Simulation summary

* Ni4Au2Sn7 (C2/m): r2SCAN+rVV10 electronic density of states near the Fermi level (within about 0.4 eV) 0.353 states/eV per atom
* Ta2WMo (P4/mmm): BEEF-vdW electronic density of states near the Fermi level (within about 0.2 eV) 0.735 states/eV per atom, Fermi-surface average of v_F 6.257 10⁵ m/s
* cubic perovskite strontium ferrate(IV), gallium substituting for iron, sublattice concentration 1/7: DFT-PBEsol electronic density of states near the Fermi level (within about 0.4 eV) 0.226 states/eV per atom, spin polarisation in the vicinity of the Fermi level -30.30 %, M_tot per cell 19.9 Bohr magnetons, largest single-site spin moment (m_max) 2.573 Bohr magnetons
* La6Au3Cd2Cu10Sn9 (C2), middle dopant pair: DFT-HSE06 (remark: doubtful: it includes the strain energy of another functional's geometry) pair interaction energy (negative = attractive) -0.064 eV